Calculations on VMoN2 (space group P-6m2, No. 187) with DFT-PBE yield a density of states within about 0.2 eV of the Fermi level of 0.528 states/eV per atom.

Calculations on the (10-10) surface of Pt2Si (space group P-62m) (22.5 Å film) with DFT (LDA) yield a density of states within about 0.2 eV of the Fermi level of 0.229 states/eV per atom.

With DFT-r2SCAN, we obtain for the (10-10) surface of V2AlC MAX phase (space group P63/mmc) (12.5 Å film) a density of states within about 0.2 eV of the Fermi level of 0.667 states/eV per atom.

With DFT (LDA), we obtain for a nanosheet of 1T-TaS2 (4 layers thick) a density of states within about 0.2 eV of the Fermi level of 0.486 states/eV per atom.

With DFT-PBE, we obtain for the (100) surface of Ag (space group C2/m, No. 12) (10.3 Å thin film) a density of states within about 0.2 eV of the Fermi level of 0.274 states/eV per atom.

Calculations on the (110) surface of rock-salt TiN (space group Fm-3m) (8.9 Å film) with DFT-PBEsol yield a density of states within about 0.2 eV of the Fermi level of 0.379 states/eV per atom.

Calculations on the (010) surface of PtPdGe2 (space group Pmc21, No. 26) (18.8 Å thin film) with WC yield a density of states within about 0.2 eV of the Fermi level of 0.447 states/eV per atom.

With rev-vdW-DF2, we obtain for a nanosheet of TaWS4 (space group Cm, No. 8) (2 layers thick) a density of states within about 0.2 eV of the Fermi level of 0.421 states/eV per atom.

With DFT (LDA), we obtain for the (110) surface of CuGaAl (space group F-43m) (8.1 Å film) (remark: doubtful) a density of states within about 0.2 eV of the Fermi level of 0.472 states/eV per atom.

With r²SCAN+D3(BJ), we obtain for the (101) surface of θ-Al2Cu (space group I4/mcm) (9.4 Å film) a density of states within about 0.2 eV of the Fermi level of 0.343 states/eV per atom.

With DFT-r2SCAN, we obtain for the (010) surface of TiGeSi (space group Fdd2) (6.5 Å film) a density of states within about 0.2 eV of the Fermi level of 0.911 states/eV per atom.

With PBE+D3(BJ), we obtain for CuSnO2 (space group P4mm, No. 99) a density of states within about 0.2 eV of the Fermi level of 0.411 states/eV per atom and a mean Fermi velocity of 3.535 10⁵ m/s.

Calculations on a (110) film of MnNi2 (about 8 Å thick) with WC yield a density of states within about 0.2 eV of the Fermi level of 1.176 states/eV per atom, a spin polarisation near the Fermi level of -13.92 % and a largest spin moment on one atom of 3.767 μB.

With DFT-PBE, we obtain for the (110) surface of LiRuGa2 (space group Fm-3m, No. 225) (4.3 Å thin film) a density of states within about 0.2 eV of the Fermi level of 0.562 states/eV per atom.

With DFT (LDA), we obtain for the (100) surface of C54 TiGe2 (3.7 Å thin film) a density of states within about 0.2 eV of the Fermi level of 0.761 states/eV per atom.

With DFT-PBEsol, we obtain for a thin (0001)-oriented layer of Fe3Sn (~8 Å thick, outermost Sn replaced by Ge) a density of states within about 0.2 eV of the Fermi level of 0.766 states/eV per atom, a spin polarisation near the Fermi level of -27.87 % and a largest spin moment on one atom of 2.445 μB.